DFT results

We ran r²SCAN+rVV10 on ZnS (111)B [F-43m]/La2O3 (0001) [P-3m1], fit 2 and found that its work of separation is 1.03 J/m², its shortest distance across is 1.86 Å and its interface dipole is 0.374 eV.

When AuSn (0001) [P63/mmc]/KInTe2 (100) [I4/mcm] is calculated with r²SCAN+rVV10 (remark: this method failed a lab check: work of separation), the work of separation is 0.484 J/m².